DFT results

monoclinic AlLaTe₂ (Pm) (ε_[001] = -1.2%, uniaxial) was studied in r²SCAN+SOC, where its mean atomic volume equals 29.6 Å^3/atom.
Within PBEsol, tetragonal Zr₂TaC₃ (P4/nmm) is found to have a ρ of 9.153 g/cm^3, an average nearest-neighbor distance ⟨d_NN⟩ of 2.244 angstrom, a lattice parameter a of 3.246 angstrom, a c of 13.76 angstrom and an average nearest-neighbor distance at the 6-coordinate Zr site of 2.310 angstrom.
hexagonal VTaCN (P6₃mc) was studied in PBEsol, where its minimum optical phonon frequency ω_min at the Γ point (imaginary modes negative) equals 86.38 1/cm, its ab-plane electron-phonon resistivity at 300 K equals 31.23 uOhm cm, its phonon contribution to the c-axis resistivity at 300 K equals 48.18 uOhm cm, its λ_e-ph equals 0.683 and its electronic mean free path ℓ at 300 K equals 3.054 nm.
hexagonal TaLiTe₂ (P6₃/mmc) was studied in HSE06, where its calculated minimum direct band gap equals 1.242 eV.
orthorhombic Pd₂WV (Cmmm) was studied in PBEsol, where its ν_VRH equals 0.303, its longitudinal wave velocity of the polycrystalline aggregate equals 5.577 km s⁻¹, its polycrystalline transverse sound velocity equals 2.963 km s⁻¹ and its Θ_D (elastic) equals 406.3 K.
V2MoPd (P4/nmm) was studied in MACE-MPA-0 (machine-learned potential) (remark: without LO-TO splitting), where its ω_max(Γ) equals 286 1/cm.
Within HSE06, monoclinic AgBO₂ (C2/m) (remark: doubtful: it includes the strain energy of another functional's geometry) is found to have a ΔE_f of -1.59 eV atom⁻¹.
Within LDA, trigonal Zn₂SeTe (P3m1) is found to have a minimum optical phonon frequency ω_min at the Γ point (imaginary modes negative) of 25.85 1/cm.
Within LDA, cubic Cu₄HfMg (F4̄3m) is found to have a ΔE_f of -0.17 eV atom⁻¹.
Within PET-MAD-S 1.6+D3(BJ) (machine-learned potential), tetragonal GaAuTe₂ (I4̄2d) (lattice fixed to that of AuInTe₂) is found to have a minimum optical phonon frequency ω_min at the Γ point (imaginary modes negative) of 13.83 1/cm.
cubic GaBa₃O (Pm3̄m) was studied in r²SCAN, where its mean atomic volume equals 32.0 Å^3/atom.
Within HSE06, orthorhombic PtCoSi₂ (Pmc2₁) is found to have a ΔE_f of -0.61 eV atom⁻¹.